Simulation summary

h-BN [P6₃/mmc, No. 194], biaxial ε_∥ = +1.2%, (0001) plane | rev-vdW-DF2 | electron effective mass m* 0.52 m₀
15R-SiC [R3m], +2.4% biaxial strain in the (0001) plane | LDA | electron effective mass m* 0.33 m₀; vs expt.: unstrained SiC (15R, R3m): electron mass = 1 m_e
In₂Ga₃Sc₃N₈ [Pm, No. 6] | LDA | electron effective mass m* 0.21 m₀
Ga₄Te₂SeS [P3m1, No. 156] | r²SCAN+D3(BJ) | electron effective mass m* 0.13 m₀
HfSeO₅ [Pnma, No. 62] | r²SCAN | electron effective mass m* 0.65 m₀
GeSi2O6 [C222], -1.5% biaxial strain in the (001) plane | GGA-PBE | electron effective mass m* 0.54 m₀
Cd5MgS3Se3 [P3m1] | PBE+rVV10L | electron effective mass m* 0.10 m₀
Cd2Zn3Te5 [R3m] | rSCAN | electron effective mass m* 0.11 m₀
NaLiBi2O6 [R3] | WC | electron effective mass m* 0.52 m₀
Zn₂As₂O₇ [C2/m, No. 12] | r²SCAN | electron effective mass m* 0.31 m₀
TaVNb₂O₁₀ [Cm, No. 8], pressure: 10 GPa | vdW-DF-cx | electron effective mass m* 0.70 m₀
LaScS₃ [Pnma, No. 62], biaxial ε_∥ = -1.5%, (010) plane | GGA-PBE | electron effective mass m* 0.53 m₀
Pb₃ZrTi₂O₉ [P4mm, No. 99] | GGA-PBE | electron effective mass m* 0.82 m₀
orthorhombic SiSe₂ [Ibam, No. 72], biaxial ε_∥ = +1.5%, (001) plane | r²SCAN+D3(BJ) | electron effective mass m* 0.74 m₀
CuAu-ordered AlInAs₂ [P-4m2, No. 115], +1.6% [110] uniaxial strain | GGA-PBEsol | electron effective mass m* 0.05 m₀
α-LiH₂N [I-4, No. 82] | r²SCAN | electron effective mass m* 0.55 m₀
GeBi₄Te₇ [P-3m1, No. 164], pressure: 1 GPa | LDA | electron effective mass m* 0.11 m₀; vs expt.: GeBi4Te7 (P-3m1): electron mass = 0.27 m_e (298 K, conductivity mass, strongly degenerate n-type, plasma-edge reflectivity)
Hf2SnGeO8 [Cmmm], -1.5% biaxial strain in the (010) plane | GGA-PBEsol | electron effective mass m* 0.36 m₀
Ge2SiN4 [I-42d], +1% biaxial strain in the (001) plane | GGA-PBEsol | electron effective mass m* 0.31 m₀
KNaMg₂As₂ [P4mm, No. 99], biaxial ε_∥ = +3%, (100) plane | GGA-PBE | electron effective mass m* 0.11 m₀
RbKBrI [P4/mmm, No. 123] | r²SCAN | electron effective mass m* 0.37 m₀
Ca₄P₂O [I4/mmm, No. 139], biaxial ε_∥ = +0.75%, (110) plane | GGA-PBE | electron effective mass m* 0.28 m₀
BiScAl₂O₆ [I-42m, No. 121], pressure: 4 GPa | GGA-PBEsol | electron effective mass m* 0.30 m₀
Cd₅ZnS₃Se₃ [P3m1, No. 156] | r²SCAN | electron effective mass m* 0.13 m₀